DFT results

Task: estimate the r²SCAN+D3(BJ) result for Hf₃TaS₂Te₅Se (Pm).
Answer: formation enthalpy -1.09 eV atom⁻¹

Task: estimate the DFT-LDA result for YNi2Zn4 (P42/mnm) (remark: doubtful: it includes the strain energy of another functional's geometry).
Answer: formation enthalpy -0.35 eV atom⁻¹

Q: What does r²SCAN+rVV10 give for Ti2Co3NiSi3Ge (P1)?
A: The formation enthalpy is -0.50 eV atom⁻¹.

Q: What does PET-OMat-S (machine-learned potential) give for Sr4RhAu (P4/mmm)?
A: The formation enthalpy is -0.35 eV atom⁻¹.

In experiments on Nb2C (phase not stated), the formation enthalpy is -195 kJ/mol, or -0.6737 eV/atom (298 K).
Q: What does PET-OMat-S (machine-learned potential) give for alpha-niobium hemicarbide (Pnma)?
A: The formation enthalpy is -0.50 eV atom⁻¹.

Q: What does DFT (PBEsol) give for Ca₈PdAu₅Zn₂ (Fmm2)?
A: The formation enthalpy is -0.63 eV atom⁻¹.

Q: What does SevenNet-l3i5 (machine-learned potential) give for Ti₄GaN₂ (Cmcm)?
A: The formation enthalpy is -1.25 eV atom⁻¹.

Q: What does r2SCAN meta-GGA give for Cd₃AlGa₂Bi₃Te₃ (Cm)?
A: The formation enthalpy is -0.27 eV atom⁻¹.